DFT results

Compound	Symmetry	Case	Theory	Median free path of the heat carriers [nm]	Median phonon group velocity (heat-carrying modes) [km s⁻¹]	Median phonon scattering time for heat-carrying modes [ps]
PdGeS<sub>3</sub>	C2/m, #12	T = 300 K	r2SCAN+rVV10	74	2.7	22